DFT results

| Compound | Symmetry | Case | Method | Remark | net spin magnetic moment per cell [μ_B] | Largest on-site spin moment [μ_B] |
|---|---|---|---|---|---|---|
| Al5 P2 Sb3 | Imm2, #44 | neutral missing Sb atom (VSb) (site 2 of 2), 30 atoms/cell | DFT (PBEsol) | doubtful | 0.333 | 0.034 |